First-principles data

1. Mg6ZnO7 [R-3m]: GGA-PBE mh* (harmonic average over directions) 1.742 mₑ
2. GaInNSb [R3m, #160]: PET-OMat-S (machine-learned potential) stiffness matrix element C44 20.05 GPa
3. Pt3S2Se4 [P-3m1, #164], +1.5% uniaxial strain along [11-20]: optB88-vdW (remark: doubtful) density of states within about 0.2 eV of the Fermi energy 0.167 states/eV per atom
4. cubic double perovskite TaGaSr2O6: PW91 theoretical band gap 4.03 eV